- Si vacancy with added 2 H near the interface of pseudomorphic Si0.75Ge0.25 on Si(001), 3.4 Å from interface 1 on the Si side: HISS (remark: one site in one model; not checked against measurements) binding energy against dissociation into 2 free H atoms (positive = bound), with charge +2 conserved 6.14 eV, binding energy against dissociation into 2 free H atoms (positive = bound), with charge +1 conserved 6.36 eV, binding energy against dissociation into 2 free H atoms (positive = bound), with charge -1 conserved 6.38 eV, binding energy against dissociation into 2 free H atoms (positive = bound), with charge -2 conserved 5.99 eV, binding energy of 2 H atoms with respect to free atoms, positive for bound, Fermi level at the Si0.75Ge0.25 valence-band edge 6.36 eV, binding energy w.r.t. 2 gas-phase H atoms (positive when bound), Fermi level at the conduction band edge of Si0.75Ge0.25 6.14 eV
- gallium mononitride (GaN), K at the Ga position, charge +1, spin 3/2, about Cs symmetry, nucleus: Ga with 4 N at 1.93 to 1.95 Å, 1.95 Å from the atom with the most spin: DD-PBE0 on HSE06 geometries (remark: a state with opposed spins is lower; the ground state is unsure; the isotropic part lacks core polarization) A_iso(⁶⁹Ga) -28.4 MHz, b(⁶⁹Ga) (axial hf term, A∥ = a + 2b) -0.35 MHz
- the reaction HCl* → Cl* + H* on Si/Ti-terminated C54-TiSi2(131) (axes a < b < c): optB88-vdW//rev-vdW-DF2 (remark: the same calculation in rev-vdW-DF2 missed its lab check; no saddle, as the path falls straight to the products; a reactant or product has no intact minimum) apparent activation energy along the proposed path, relative to the reactant in the gas phase -0.16 eV
- HfO2 (amorphous, 6.7 surface OH per nm²), C atom (bonded to H and 2 C; one of 3 alike) of intact adsorbed pyridine, adsorbate coverage of 0.84 per nm²: PBEsol ΔSCF on r2SCAN+rVV10 geometries (remark: not checked against measurements; one small patch, and a learned potential made the glass) C 1s core-electron binding-energy shift relative to C bonded to H and 2 C in pyridine vapor, mean over 3 such atoms -0.94 eV
- decomposition of SiCl4* to SiCl3* + Cl* over silicon-terminated tetragonal WSi2(112) with preadsorbed nitrogen (7.2 atoms/nm²), surface cell area 1.24 nm²: harmonic transition-state theory on r2SCAN+rVV10//rev-vdW-DF2 (remark: the same calculation in rev-vdW-DF2 missed its lab check on clean surfaces' barriers; the barrier may be too high, as the path starts above the reactants' lowest state; the saddle has no imaginary mode on a rigid slab; the surface itself rearranges; the layer rearranges into a higher form than its reference, and a lower one may exist) log10 of the unblocked reaction probability per gas-surface encounter at 300 °C (no blocking by the layer) -12.5
- phosphorus-doped γ-InSe, R3m, with P substituting for 3.12% of the Se atoms (5.3×10²⁰ /cm³), bulk, neutral dopants in a periodic supercell, site with 3 In neighbors below the layer midplane (along z), pristine r2SCAN+rVV10 lattice constants, 3m site symmetry, SOC neglected: LAK on r2SCAN+rVV10 geometries (remark: the same calculation in HSE06 missed its lab check; another form is close in energy, and other methods may prefer it) m*_opt along c (rigid-band model of the undoped host at the same hole density) 0.254 m₀, m_opt,⊥c of the pristine host under rigid-band hole doping to the same carrier concentration 1.41 m₀
- bare (111)-oriented aluminum surface, C atom (in C3H9Pt; bonded to 3 H and Pt; C-Pt 2.20 Å) of reacted Pt(MeCp)Me3 (split into C3H9Pt (on Al) and C6H7 (on Al)), adsorbate coverage of 0.91 per nm²: RPBE ΔSCF on r2SCAN+rVV10 geometries (remark: not checked against measurements; other products may be lower) C 1s XPS chemical shift vs. C bonded to 3 H and Pt in gas-phase (MeCp)PtMe3 (adsorbate-free surface work function added) -1.42 eV
- molybdenum (Mo) (Im-3m, #229), random substitution of molybdenum by silver, 12.0 defects per 100 lattice sites, static lattice, directionally averaged: PBEsol + Kubo-Greenwood electrical resistivity in the T → 0 limit 63.5 micro-ohm cm, concentration-normalised residual resistivity of the defects 5.3 μΩ cm per % of sites
- Si0.5Ge0.5(100), dimers OH-terminated on Si and H-terminated on Ge, alternating sides along the row, band of the antisymmetric Si-C stretch of CH3 bonded to Si (mixed with the rock of CH3 bonded to Si; 2 modes per cell) at the reacting site after the step O-H* + SiMe3(NMe2) → O-SiMe3* + HNMe2, cell area 1.2 nm²: r2SCAN+rVV10 (remark: not checked against measurements; one random arrangement of the alloy; the product may have lower forms) infrared band strength per cell for out-of-plane polarisation 0.4 km/mol
- the reaction CH3OH* → CH3* + OH* on Ru(0001) precovered with 2.0 CH2CHCHCH2 per nm², 1.02 nm² cell: harmonic transition-state theory on RPBE//rev-vdW-DF2 (remark: a structure isn't fully relaxed; a lower path, on which other bonds change too, may exist; the reactant is unbound in this method, so this means little) 200 °C forward rate constant, log10(k/s⁻¹) 3.3, 300 °C forward rate constant, log10(k/s⁻¹) 5.4, 400 °C forward rate constant, log10(k/s⁻¹) 6.9
- a-In–Ga–Zn–O with cation ratio In:Ga:Zn = 3:1:1, In atom (neighbours O at 2.05, 2.08, 2.09 and 2.22 Å; H at 2.02 Å; nearest metal Zn at 3.15 Å; 2.02 Å from the defect) at an O vacancy holding one H (charge +1; as H on metal; the missing O was bonded to 4 In; nearest metals In at 2.1 Å, In at 2.3 Å, In at 2.3 Å, In at 2.5 Å and In at 3.1 Å): DFT (r2SCAN) (remark: such values missed their lab check, which had only other elements; a learned potential made the glass) ¹¹⁵In quadrupole coupling C_Q (eQV_zz/h) -204 MHz, quadrupolar asymmetry 0.34
- a-In–Ga–Zn–O with cation ratio In:Ga:Zn = 2:1:3, O atom (bonded to 1 In, 1 Ga and 1 Zn; 3.40 Å from the defect) at interstitial H (charge +1; as a hydroxyl; nearest metals In at 2.6 Å, Ga at 2.6 Å, In at 2.7 Å, In at 3.1 Å and In at 3.2 Å): DFT (r2SCAN) (remark: not checked against measurements; a learned potential made the glass; includes a lasting rearrangement of the glass; without the cell's charged background, about 0.2 eV higher per unit of positive charge; with the core hole its sign may differ) initial-state O 1s core-level shift (CLS) from the mean O binding energy in the defect-free film 0.29 eV, O 1s BE shift (initial state only, same atom, defective minus pristine) 0.06 eV
- Nb_4 adsorbed on pristine β-Si3N4(0001), lowest-energy isomer identified, without surface reaction: HSE06+D3(BJ)//r2SCAN+rVV10 (remark: the same calculation in r2SCAN+rVV10 missed its lab check; an atom lies within the surface; the surface is metastable, as it has a lower form) cohesive energy per atom of the adsorbed cluster, including its bonding to the surface, vs. free atoms (positive = bound) 6.85 eV, E_frag (2 + 2 atoms, fragments adsorbed) 0.10 eV
- silicon and cerium co-doped HfO2, monoclinic P21/c polymorph, 3.12% and 3.12% of cation sites respectively, zero stress, one Hf30SiCeO64 special quasirandom structure (SQS): r2SCAN+rVV10 mean Bader charge on Si atoms 3.28 e, mean Bader charge on Hf atoms 2.72 e, mean Bader charge on Ce atoms 2.41 e, mean Bader charge on O atoms -1.36 e
- an N dangling bond (backed by two Si) with added F near the interface of Si3N4 on the polar faces of Al0.25Ga0.75N, 4.6 Å into the amorphous Si3N4 from interface 2, the N face, (000-1), of Al0.25Ga0.75N against Si3N4: hybrid DFT (HSE06) (remark: one site in one model; the passivant doesn't stay bonded at the defect; the defect moves or rebonds away from this site) integrated spin density in charge state -2 0.00 μB, shortest interatomic distance from the F atom to a bonded neighbour, Si, charge state -2 1.840 Å, partial charge of the fluorine atom from intrinsic atomic orbitals, charge state -2 -0.55 e
- interfacial Si dangling bond (O₂Si back-bonds) at the Si(111)/SiO2 interface, 1.4 Å into the amorphous SiO2 from interface 1, total charge 0, reaction: Si• + HF → Si-F + H: RPBE (remark: one path at one site in one model; the released atom ends up bonded, not free; not checked against measurements) forward activation energy 0.06 eV